Simulation summary

Task: estimate the r2SCAN result for Rh2BiSb in P-6m2.
Answer: states at the Fermi level per eV per atom of its element (Rh 4d) 0.54, states at the Fermi level per eV per atom of its element (Bi 6s) 0.072, states at the Fermi level per eV per atom of its element (Bi 6p) 0.36, states at the Fermi level per eV per atom of its element (Sb 5s) 0.051 and states at the Fermi level per eV per atom of its element (Sb 5p) 0.38

Q: What does r2SCAN give for Cu12ZnAl3 in P4/mmm?
A: The states at the Fermi level per eV per atom of its element (Cu 3d) is 0.099, the states at the Fermi level per eV per atom of its element (Zn 3d) is 0.008 and the states at the Fermi level per eV per atom of its element (Al 3p) is 0.52.